Task: estimate the ωB97M-V//PBE0-D3(BJ) result for the gas-phase reaction AsF3 + NH3 → AsF2(NH2) + HF (remark: not checked against measurements; the barrier from the reactants' complex may be much higher).
Answer: enthalpy of activation, ΔH‡, at T = 298 K for a single step, with separated reactants as the zero of enthalpy 55.8 kJ mol⁻¹, apparent Gibbs free energy barrier of the single step at 298 K and 1 bar, relative to infinitely separated reactants 98 kJ mol⁻¹, apparent Gibbs free energy barrier of the single step at 500 K and 1 bar, relative to infinitely separated reactants 127 kJ mol⁻¹ and apparent Gibbs free energy barrier of the single step at 700 K and 1 bar, relative to infinitely separated reactants 156 kJ mol⁻¹